Calculated properties

Within DFT (PBEsol), AgGa$_{2}$Ge [P4/mmm] (lattice parameters set to MgGa$_{2}$Ge values) is found to have a ρ$_{0}$ × λ (∥ c) of 7.544 10⁻¹⁶ Ω m².

Nb$_{2}$MoAu [Fm$\bar{3}$m] was studied in DFT (r2SCAN) (remark: doubtful: the average over energy may be far from the value at the Fermi level itself, and can even change the other way), where its near-Fermi-level density of states (DOS, window half-width ≈ 0.2 eV) equals 0.906 states/eV per atom.